Relaxed structures from a DFT study of the gas-phase protolysis Rh(EtCp)(CO)2 + CH3OH → Rh(CH3O)(CO)2 + EtCpH; EtCpH: 1-ethylcyclopentadiene

They can include metastable forms and fragments. Learned potentials proposed many of the starting structures.

The products' complex (10 C, 13 H, 3 O and 1 Rh atoms, singlet), relaxed in ωB97X-D3(BJ):
27
pbc="F F F"
Rh 1.817 0.395 0.031
C -3.534 -0.604 1.791
H -4.24 -1.211 2.378
H -4.119 0.108 1.189
H -2.919 -0.026 2.498
C -2.662 -1.489 0.905
H -2.104 -2.211 1.529
H -3.295 -2.106 0.242
C -1.671 -0.743 0.063
C -0.726 -1.447 -0.882
H -1.288 -1.895 -1.723
C 0.152 -0.337 -1.408
H 0.822 -0.429 -2.265
C -0.308 0.857 -0.896
H -0.002 1.844 -1.246
C -1.423 0.586 0.03
H -1.939 1.355 0.606
C 3.413 0.705 0.984
O 4.375 0.891 1.561
C 1.109 -0.559 1.471
O 0.673 -1.15 2.349
C 3.642 1.959 -1.755
H 3.833 2.779 -1.032
H 4.482 1.239 -1.671
H 3.698 2.403 -2.768
O 2.39 1.361 -1.579
H -0.176 -2.275 -0.404
